Computed values

According to RPBE//r²SCAN+rVV10, the etch step (*O)3Si(CH3) + HCl(g) → (*O)3SiCl + CH4(g) (HCl replacing CH3) on α-cristobalite SiO2(101) slab terminated by 4.9 single Si–OH groups per nm² of surface (lateral cell size: 1.63 nm²) (remark: r2SCAN+rVV10 missed its lab check on barriers) has an activation energy from the adsorbed state of 2.21 eV.
At the RPBE//r²SCAN+rVV10 level, the etch step *PdF + *F → PdF2(g) (the Pd is an adatom, and takes F from the terrace) on (111) surface of palladium carrying 3.8 F per nm² on the terrace (in-plane supercell area: 1.05 nm2) (remark: not checked against measurements; its electronic state is in doubt; the saddle may be that of another motion) shows an activation energy of -0.01 eV and a reverse activation energy from the adsorbed products of 0.87 eV.
According to rev-vdW-DF2//r²SCAN+rVV10, the etch step *RuF2 + *F → RuF3(g) (the Ru is an adatom, and takes F from the terrace) on RuAl(110) with 4.0 F per nm² on its terrace (in-plane supercell area: 1.00 nm2) (remark: not checked against measurements; a higher saddle may lie on the way; its electronic state is in doubt; r2SCAN+rVV10's magnetism here may be an artefact) has an activation energy of 1.02 eV and a reverse activation energy from the adsorbed products of 0.15 eV.
According to HSE06-D3(BJ)//r²SCAN+rVV10, the reaction O-ZnMe* + H2O → O-Zn(OH)* + CH4 (co-reactant's ligand exchange; following O-H* + ZnMe2 → O-ZnMe* + CH4; the grafted Zn is bonded to two O of the surface) on OH-functionalized amorphous InGaZnO4 (6.9 groups/nm²) (computational cell spanning 1.16 nm^2) (remark: r2SCAN+rVV10 missed its lab check on barriers; a lower path may exist; one patch of a glass that a learned potential made; the barrier may be largely the molecule's release from another site) has an activation energy from the adsorbed state of 1.51 eV, a transition state energy ETS referenced to the non-interacting reactants of 0.61 eV and a reverse activation energy relative to the adsorbed products of 0.97 eV.
According to ωB97M-V//r²SCAN+rVV10, the reaction O-H* + O-SnCl3* → (O)2SnCl2* + HCl (later ligand exchange; following O-H* + SnCl4 → O-SnCl3* + HCl; the grafted Sn is bonded to one O and one OH of the surface) on hydroxylated rutile SnO2(110) with 4.7 terminal OH and 4.7 bridging OH per nm² (1.29 nm² simulation cell) (remark: r2SCAN+rVV10 missed its lab check on barriers; sensitive to the slab's thickness) has an activation energy of 1.14 eV, a reverse activation energy from the adsorbed products of 0.31 eV and an effective energy barrier including the desorption step (largest climb from any state to any later state) of 1.31 eV.
According to HSE06-D3(BJ)//r²SCAN+rVV10, the reaction O-AlBr2* + H2O → O-AlBr(OH)* + HBr (co-reactant's ligand exchange; following O-H* + AlBr3 → O-AlBr2* + HBr; the grafted Al is bonded to one O and two OH of the surface) on α-phase Al2O3(0001) surface after hydroxylation, with an areal density of bridging OH of 15.3 nm⁻² (1.37 nm² simulation cell) (remark: r2SCAN+rVV10 missed its lab check on barriers; a lower path may exist; the saddle may be that of another motion) has an activation energy from the adsorbed state of 0.66 eV, a relative energy of the transition state (zero = separated reactants) of -0.09 eV and a reverse barrier (from the adsorbed state) of 0.33 eV.
According to RPBE//r²SCAN+rVV10, the reaction WF5* → WF4* + F* (further dissociation; following WF6 → WF5* + F*; the grafted W is bonded to three Rh of the surface) on bare Rh(111) (0.99 nm² cell) (remark: not checked against measurements; its electronic state is in doubt; r2SCAN+rVV10's magnetism here may be an artefact) has an activation energy of 0.51 eV and an activation energy of the reverse reaction of 0.43 eV.
At the rev-vdW-DF2//r²SCAN+rVV10 level, the reaction N-AlEt2* + NH2 → N-AlEt(CH2CH2)* + NH3 (hydrogen abstraction by a radical; following N-H* + AlEt3 → N-AlEt2* + C2H6; the grafted Al is bonded to one N and one NH2 of the surface) on AlN(10-10), with one NH2 on each top Al and one H on each top N (0.93 nm² cell) (remark: not checked against measurements) shows an activation energy from the adsorbed state of 0.15 eV, a transition state energy ETS referenced to the non-interacting reactants of -0.27 eV, a reverse activation energy relative to the adsorbed products of 0.86 eV and an overall Ea (max. rise from any state to a later state, incl. desorption) of 0.40 eV.
At the r²SCAN on r²SCAN+rVV10 geometries level, the reaction Hf-O + H2 → Hf-H + H-O of one molecule with one Hf-O bond in amorphous Hf2Si2O5N2 (at one 2.33 Å bond picked as typical, with the attacked Hf bonded to 5 O and 2 N, and the leaving O to 1 Si and 2 Hf at angles of 87° and 108° to the bond) (remark: barely checked against measurements; a learned potential made the glass; probably about 0.2 eV too low, to judge by coupled cluster on molecules; the search is unsure in glasses with a metal; includes the molecule's move from another atom, where it may react more easily; the attacked bond doesn't fully break) shows an ETS − E(lowest state of the molecule beside the bond) of 1.39 eV.
According to r²SCAN+rVV10, the reaction Cl* + H* → HCl(g) (recombinative desorption) at the two atoms of the upper terrace's last dimer (Ge-Cl and Ge-H) on stepped Si(001)-(2×1) with rebonded SB steps, H-terminated except at the reaction site (4.73 nm² simulation cell) (remark: this method missed its lab check on barriers; no saddle was found) has an activation energy of 2.18 eV.
At the RPBE//r²SCAN+rVV10 level, the ligand transfer F* + ZrCl4 → Cl* + ZrFCl3, which hands Cl to a top Li atom (originally bonded to 5 F) on LiF(100) facet (in-plane supercell area: 1.18 nm2) (remark: r2SCAN+rVV10 missed its lab check on barriers; no saddle was found) shows an activation energy from the adsorbed state of 0.17 eV.
According to HSE06-D3(BJ)//r²SCAN+rVV10 with a ωB97M-V cluster correction, the reaction N-SiH2(NHtBu)* + H → N-SiH(NHtBu)* + H2 (hydrogen abstraction by a radical; following N-H* + SiH2(NHtBu)2 → N-SiH2(NHtBu)* + tBuNH2; the grafted Si is bonded to one NH of the surface) on β-Si3N4(0001) with 6.0 NH2 and 6.0 NH per nm² (1.50 nm² cell) (remark: not checked against measurements) has an activation energy from the adsorbed state of 0.08 eV, a transition state energy ETS referenced to the non-interacting reactants of 0.04 eV, a reverse activation energy relative to the adsorbed products of 0.54 eV and an overall Ea (max. rise from any state to a later state, incl. desorption) of 0.08 eV.
At the HSE06-D3(BJ)//r²SCAN+rVV10 level, the reaction C(CH3)3* → H* + CH2C(CH3)2(g) (β-hydride elimination; the group's β H atom goes to a surface As atom that is two bonds from its site) at the two atoms of one dimer (As-C(CH3)3 and bare As) on otherwise clean GaAs(001)-c(4×4)β (central dimer of the block, 1.28 nm² surface cell) (remark: not checked against measurements; a higher saddle may lie on the way; the saddle covers only part of the step) shows an activation energy of 1.44 eV.
At the HSE06-D3(BJ)//r²SCAN+rVV10 level, the reaction Si3H8(g) → SiH(SiH3)2* + H* (dissociative adsorption) at two top atoms that face each other across a trough (bare Si and bare Si) on hydrogen-passivated silicon (110) surface outside the reaction site (1.25 nm² simulation cell) (remark: r2SCAN+rVV10 missed its lab check on barriers; the saddle may be that of another motion) shows an activation energy from the adsorbed state of 0.04 eV, a relative energy of the transition state (zero = separated reactants) of -0.57 eV, an activation energy of the reverse reaction of 2.27 eV and an energetic span of the reaction path (largest rise from any state to a later one) of 0.04 eV.
According to HSE06-D3(BJ)//r²SCAN+rVV10, the etch step (*Ge)2Ge(OH)2 + H2O(g) → (*Ge)Ge(OH)3 + *GeH (H2O breaking the Ge-Ge back bond; once the site has reacted with 1 H2O) on H/Ge(100)-(2×1) with H-Ge-Ge-H dimers (lateral cell size: 1.28 nm²) (remark: r2SCAN+rVV10 missed its lab check on barriers) has an activation energy from the adsorbed state of 1.72 eV, a transition state energy ETS referenced to the free reactants of 1.24 eV and a reverse barrier height of 0.93 eV.
According to HSE06-D3(BJ)//r²SCAN+rVV10, the reaction H2 → H* + H* (dissociative adsorption) on bare β-Ga2O3(010) surface (1.37 nm² simulation cell) (remark: r2SCAN+rVV10 missed its lab check on barriers) has an activation energy from the adsorbed state of 0.06 eV and a relative energy of the transition state (zero = separated reactants) of -0.20 eV.
According to HSE06-D3(BJ)//r²SCAN+rVV10, the reaction Ga(CH3)3(g) + H* → Ga(CH3)2* + CH4(g) (exchange with a surface group; the molecule's C atom bonds to the surface group's H atom, and the rest of the molecule stays on the surface) at a surface N adatom on 2×2-reconstructed GaN(0001) surface with N adatoms and H coverage (1.05 nm² simulation cell) (remark: not checked against measurements; a lower path may exist) has an activation energy from the adsorbed state of 1.19 eV and an effective energy barrier including the desorption step (largest climb from any state to any later state) of 1.19 eV.
At the HSE06-D3(BJ)//r²SCAN+rVV10 level, the reaction H* + Cl* → HCl(g) (recombinative desorption) at neighbouring atoms of two dimers in one row (Ge-H and Sn-Cl) on H-terminated Ge(001)-(2×1) except at the reaction site (2.56 nm² simulation cell) (remark: r2SCAN+rVV10 missed its lab check on barriers; no saddle was found) shows an activation energy of 2.13 eV.
According to rev-vdW-DF2//r²SCAN+rVV10, the reaction O-H* + TiBr4 → O-TiBr3* + HBr (first ligand exchange) on hydroxylated anatase TiO2(001), with 4.7 terminal OH per nm² (1.28 nm² cell) (remark: r2SCAN+rVV10 missed its lab check on barriers; a lower path may exist; other bonds change too) has an activation energy from the adsorbed state of 0.81 eV and an effective energy barrier including the desorption step (largest climb from any state to any later state) of 0.81 eV.
At the HSE06-D3(BJ)//r²SCAN+rVV10 level, the reaction NH2* → NH* + H* (decomposition of an adsorbed fragment; the group's H moves to a surface Si atom that is bonded to its site) at the two atoms of one dimer (Si-NH2 and bare Si) on otherwise H-terminated 3C-SiC(001)-(2×1) surface (1.52 nm² simulation cell) (remark: r2SCAN+rVV10 missed its lab check on barriers; the reference surface relaxed to a lower form) shows an activation energy of 2.64 eV.
According to r²SCAN+rVV10, the reaction AsH3(g) → AsH2* + H* (dissociative adsorption; AsH2 goes to the In atom and H to the As atom) at two bonded surface atoms (bare In and bare As) on bare InAs(110) (1.57 nm² simulation cell) (remark: this method missed its lab check on barriers) has an activation energy from the adsorbed state of 1.19 eV, a relative energy of the transition state (zero = separated reactants) of 0.60 eV and an activation energy of the reverse reaction of 1.28 eV.
According to r²SCAN+rVV10, the reaction Si-O + HCl → Si-Cl + H-O of one molecule with one Si-O bond in a-Al2SiO5 (for one 1.57 Å Si–O bond chosen for a low-energy transition state, attacked Si bonded to 4 O, leaving O bonded to 1 Si and 1 Al with a bond angle of 134°) (remark: barely checked against measurements; a learned potential made the glass; other bonds change too; probably about 0.2 eV too low, to judge by coupled cluster on molecules; the search is unsure in glasses with a metal; the attacked bond doesn't fully break) has an ETS − E(lowest state of the molecule beside the bond) of 0.60 eV.
At the r²SCAN+rVV10 level, the ligand transfer F* + B(CH3)3 → CH3* + BF(CH3)2, which hands CH3 to a top Mg atom (originally bonded to 5 F) on MgF2(110) facet (in-plane supercell area: 1.58 nm2) (remark: this method missed its lab check on barriers; a lower path may exist) shows an activation energy from the adsorbed state of 2.21 eV, an apparent activation barrier relative to the separated reactants of 1.39 eV and a reverse activation energy from the adsorbed products of 0.17 eV.
According to HSE06-D3(BJ)//r²SCAN+rVV10, the ligand transfer F* + TiCl4 → Cl* + TiFCl3, which hands Cl to a top Sn atom (originally bonded to 6 F; already with 2 Cl in place of as many F) on SnF4(001) (1.65 nm² cell) (remark: r2SCAN+rVV10 missed its lab check on barriers; a higher saddle may lie on the way; a lower path may exist) has an activation energy from the adsorbed state of 0.92 eV, an apparent activation barrier relative to the separated reactants of 0.48 eV, a reverse activation energy from the adsorbed products of 0.48 eV and an overall activation barrier including product desorption (maximum energy increase from any state to a subsequent one) of 0.92 eV.
According to r²SCAN+rVV10, the reaction Si-O + CH3OH → Si-OCH3 + H-O of one molecule with one Si-O bond in amorphous Si2N2O (at the bond with the lowest transition state found) (remark: barely checked against measurements; a learned potential made the glass; probably about 0.2 eV too low, to judge by coupled cluster on molecules; the attacked bond doesn't fully break) has an ETS − E(lowest state of the molecule beside the bond) of 0.58 eV.
At the RPBE//r²SCAN+rVV10 level, the etch step *RuF2 + *F → RuF3(g) (the Ru is an adatom, and takes F from the terrace) on (10-10) surface of ruthenium carrying 4.4 F per nm² on the terrace (in-plane supercell area: 0.92 nm2) (remark: not checked against measurements; its electronic state is in doubt; r2SCAN+rVV10's magnetism here may be an artefact) shows an activation energy of 0.06 eV and a reverse activation energy from the adsorbed products of 0.02 eV.
According to PBE0-D3(BJ) on r²SCAN+rVV10 geometries, the reaction Si-O + CH3OH → Si-OCH3 + H-O of one molecule with one Si-O bond in a-HfSiO4 (one representative bond, r = 1.63 Å, attacked atom Si (neighbors O ×4), leaving atom O (neighbors Si ×1, Hf ×1, bond angle 137°)) (remark: barely checked against measurements; a learned potential made the glass; other bonds change too; probably about 0.2 eV too low, to judge by coupled cluster on molecules; the search is unsure in glasses with a metal; the highest of 2 saddles; includes the molecule's move from another atom, where it may react more easily; the attacked bond doesn't fully break; a higher saddle may lie on the way) has an ETS − E(lowest state of the molecule beside the bond) of 1.83 eV.
At the RPBE//r²SCAN+rVV10 level, the etch step (*C)2CH2 → the surface without it + CH2(g) (CH2 leaving; once the site has reacted with 1 H2) on H-passivated diamond(111), one H on each top C atom (lateral cell size: 0.88 nm²) (remark: r2SCAN+rVV10 missed its lab check on barriers; a spin crossing wasn't calculated; the path was followed in a higher electronic state) shows an activation energy of 3.71 eV, a reverse activation energy relative to the adsorbed products of 0.49 eV and an overall Ea (max. rise from any state to a later one, incl. desorption) of 3.71 eV.